DFT results

Compound & System & Functional & Remark & A_iso(¹⁷⁷Hf) [MHz] & Dipolar ¹⁷⁷Hf hyperfine coupling constant T (A∥ = a_iso + 2T) [MHz] \\
\hline
ferroelectric orthorhombic HfO2 & Ti at the Hf position, charge +1, spin 1/2, about C1 symmetry, nucleus: Hf with 7 O at 2.03 to 2.26 Å, 2.26 Å from the atom with the most spin & PBEsol on HSE06 geometries & hardly checked against measurements for such a metal; a lower, rearranged state exists; the electron may be partly the host's own; the isotropic part lacks core polarization & -6.58 & 0.51 \\